* Mg2AuGe [P4/mmm]: r2SCAN meta-GGA zz component of the Au electric-field-gradient tensor in its principal axis system 8.51 ×10²¹ V/m², asymmetry parameter of the electric field gradient at Au 0.00